First-principles data

Within rev-vdW-DF2//r²SCAN+rVV10, the reaction SiHCl3(g) + H* → SiHCl2* + HCl(g) (exchange with a surface group; the two bonds swap partners) at a surface Si atom on H-covered Si(111) (1.15 nm² cell) (remark: not checked against measurements) is found to have an energy of adsorption of the unreacted species (exothermic taken as negative) of -0.27 eV, a reaction energy from separated reactants to separated products of 0.49 eV, an energy of the adsorbed products relative to the separated reactants, prior to desorption of 0.27 eV and an energy change on desorption of the product molecule (adsorbed → gas) of 0.22 eV.

Within r²SCAN+SOC + Boltzmann transport with a constant mean free path, BaCu [P63/mmc] (r2SCAN structure) (remark: not checked against measurements; without dispersion, so weakly bound layers or chains may lie too far apart) is found to have a transverse Lorentz-force magnetoresistance Δρ/ρ (mean over three axes, B × MFP = 100 T nm) of 4.8 %, a transverse Lorentz-force magnetoresistance Δρ/ρ (mean over three axes, B × MFP = 1000 T nm) of 87 %, a longitudinal orbital MR (three-axis average, field × mean free path = 100 T nm) of 1.8 % and a longitudinal orbital MR (three-axis average, field × mean free path = 1000 T nm) of 24 %.

Within HSE06 on r²SCAN geometries, an O atom (bonded to 3 Ga at 1.83 to 1.93 Å) in a-Ga-Zn-O (cation ratio Ga:Zn = 5:1) (undefected host, quenched structure no. 1) (remark: such values missed their lab check; a learned potential made the glass) is found to have a ¹⁷O quadrupole coupling constant (C_Q) of 7.09 MHz.

Within LC-ωPBE-D3(BJ)/SMD//B3LYP-D4, the wet chemical oxidation of the Si-Ge bond in SiGe (cluster model SiH(SiH3)2-GeH3) by aqueous H2O2 (multistep oxidation in 1 M etchant with 3 extra explicit solvent waters) (remark: this method missed its lab check) is found to have a reactant-complex free energy at 25 °C, referenced to the free reactants of 31.6 kJ mol⁻¹, a G(adduct intermediate) − G(separated reactants) at 25 °C of 114.5 kJ mol⁻¹, a Gibbs energy of the second transition state relative to the separated reactants (Ge-O forms, Si-Ge breaks, O-O breaks and 2 H transfers, 25 °C) of 155.3 kJ/mol and a ΔGPC relative to isolated reactants (T = 25 °C) of -374.8 kJ mol⁻¹.